| Crystal | Case | Theory | Remark | Result |
|---|---|---|---|---|
| hydroxylated monoclinic HfO2(-111) slab carrying 2.3 bridging and 2.3 terminal OH groups per square nanometer | gain peak (mostly the antisymmetric deformation of CH3 bonded to C; the lower in wavenumber of 2 such) in the infrared difference spectrum (after less before, reacting groups only, field normal to the surface, 20 cm-1 line width) of the step O-H* + GaEt3 → O-GaEt2* + C2H6, in-plane cell area of 1.3 nm² | r2SCAN+rVV10 | not checked against measurements; the product may have lower forms | per-cell gain in infrared absorption intensity, given as that of one equally tall line 3.0 km/mol |
| a rearranged form of amorphous SiO2 with free OH, after adsorbing 0.7 HF per nm² | 1.45 nm² cell | r2SCAN+rVV10 | a rebuilt layer, which a real surface needn't reach; from a provisional projection; one patch of a glass that a learned potential made | mean F-Si ICOHP for added fluorine bonded to 1 Si -9.18 eV; average covalent bond order ICOBI between F and Si for newly added F bonded to 1 Si 0.69 |